First-principles data

| crystal | space group | case | functional | result |
|---|---|---|---|---|
| Li3MgGe | R3m, #160 | - | r2SCAN+rVV10 | calculated E_gap 0.00 eV |
| TaRu6Al5 | Cmmm | - | r²SCAN | net magnetization 0.00 Bohr magnetons per atom |
| BiInTe | P-3m1, #164 | - | r2SCAN+rVV10 | E_f -0.27 eV atom⁻¹ |
| ZnSc6S4 | Cmcm | - | r²SCAN | K0 94 GPa |
| Ba2AmTiO6 | P4/mmm, #123 | - | HSE06 | HSE06 birefringence at 193 nm 0.312; HSE06 refractive index at 193 nm 2.17 |
| Sc2SbS | R-3m, #166 | spin-orbit: if heavy | the Boltzmann equation for a metal (on r2SCAN's electron-phonon coupling, with PBEsol's spin-orbit correction) | ρph(300 K) 39.37 micro-ohm cm; minimum over directions of the phonon-limited resistivity ρ at 300 K (r2SCAN, with SOC correction if any) 33.81 micro-ohm cm; maximum-to-minimum directional resistivity ratio from r2SCAN with any spin-orbit coupling correction 1.74; electron MFP at 300 K (r²SCAN, incl. SOC correction if any) 4.5 nm; Drude momentum relaxation time of electrons at 300 K in r2SCAN, with any spin-orbit coupling correction included 8.4 fs; line resistivity at 8 nm linewidth and 300 K (square cross-section, r2SCAN with any spin-orbit coupling correction) 51.5 micro-ohm cm |
| MgIrIn2 | Cmcm, #63 | - | r²SCAN | mean atomic volume 20.2 Å^3/atom |
| aluminium monoselenide | P6_3/mmc, #194 | - | phonons at Γ and the response to a field (r2SCAN+rVV10) | total (electronic + ionic) dielectric constant passed to AMSET 7.6; ħω_po 43 meV |
| Zn2TeS | R3m | - | r2SCAN+rVV10 | shear modulus μ 29 GPa; tensile modulus 75 GPa |
| Mg6TiO8 | Fm-3m, #225 | temperature: 300 | HSE06 | lattice part of the thermal conductivity parallel to c at 300 K (Boltzmann transport theory, HSE06 hybrid DFT) 11.57 W/m-K |
| Sc3Ge7 | Cmmm, #65 | - | linear response in r2SCAN | dimensionless e-ph coupling constant 0.52 |
| V3MoO6 | R32 | - | HSE06 | calculated Eg (direct) 1.62 eV |